First-principles data

| formula | system | theory | remark | result |
|---|---|---|---|---|
| outward transport of boron atoms at the Al₃Ta (110) facet terminated by aluminum | B areal density 1.4 nm⁻², from the energetically preferred site 2.15–5 Å below the surface to that in the top 2.15 Å | BEEF-vdW + harmonic transition-state theory on rescaled rev-vdW-DF2 geometries and vibrations | not checked against measurements | common logarithm of the first-order rate constant (s⁻¹) at 200 °C -10.0; common logarithm of the first-order rate constant (s⁻¹) at 300 °C -5.9; common logarithm of the first-order rate constant (s⁻¹) at 400 °C -3.1 |
| AlN(0001), with NH2 on three in four of the top Al atoms and NH3 on the rest | etch step *Al + *NH2 + HCl(g) + H2O(g) → *Al-Cl + H2O(g) + NH3(g) (HCl turning NH2 into NH3, with H2O as the proton's relay), 1.00 nm² cell | transition-state theory on rev-vdW-DF2//r2SCAN+rVV10 | not checked against measurements; the polar slab has an unscreened field | log10 of the first-order rate constant in s⁻¹ for barrier crossing from an intermediate at 25 °C -7.7; log10 of the first-order rate constant in s⁻¹ for barrier crossing from an intermediate at 250 °C 1.5; log10 of the first-order rate constant in s⁻¹ for barrier crossing from an intermediate at 600 °C 6.4 |
| atomic Cl on the Al-terminated θ-CuAl2(001) surface | 1.4 Cl/nm², most stable site | rev-vdW-DF2 | - | height of Cl relative to the top atomic plane of the clean surface 2.50 angstrom; distance from the chlorine atom to its nearest aluminum neighbor 2.18 angstrom; Bader net atomic charge Q(Cl) -0.82 e |
| bare Ir(111) | Cl atom (bonded to Mo) of intact adsorbed MoOCl4, coverage 0.98 per nm² | r2SCAN on r2SCAN+rVV10 geometries | partly dissociated, with a bond stretched by over 18%; at best metastable, as a reacted form is lower; a charge-transfer final state, so the main line may lie higher | Bader charge on core-ionised Cl, counting the hole's positive charge 0.04 e; adsorbate Bader electron gain in the core-hole state (overstates charge transfer) 0.87 |